Simulation summary

Crystal & Symmetry & Case & Theory & Remark & Result \\
\hline
BiGa & P4/nmm, No. 129 & - & DFT-PBE & doubtful: it includes the strain energy of another functional's geometry & formation energy 0.06 eV/atom \\
Se$_2$W & - & arsenic on the selenium site in a sheet, 1 out of 24 & PET-OMAD-S (machine-learned potential) & - & substitution energy 1.03 eV \\
BInP$_2$ & R3m, No. 160 & neutral hydrogen at an interstitial site, supercell size: 28 atoms & DFT-PBEsol & - & density of states within about 0.4 eV of the Fermi level 0.152 states/eV per atom \\
ordered AlSb$_{0.75}$As$_{0.25}$ & P-43m, No. 215 & zinc on the aluminum site, 1 out of 16 & RPBE & doubtful: it includes the strain energy of another functional's geometry & substitution energy 0.66 eV \\
AgCo & R-3m, No. 166 & neutral cobalt on the silver site, supercell size: 32 atoms & DFT-PBEsol & - & mean outward shift of the defect site's first shell of neighbours -0.081 Å; largest shift of a host atom 0.140 Å \\
Cd$_3$Hg$_3$S$_3$SeTe$_2$ & P31m, No. 157 & - & DFT-PBE & - & formation energy -0.36 eV/atom \\
LaP$_4$Y$_3$ & I4/mmm, No. 139 & neutral lanthanum on the yttrium site (site 1 of 2), supercell size: 32 atoms & vdW-DF-C09 & - & density of states within about 0.4 eV of the Fermi level 0.137 states/eV per atom \\
CdSiNSb & P3m1 & - & DFT-PBE & - & volume 21.7 Å³/atom \\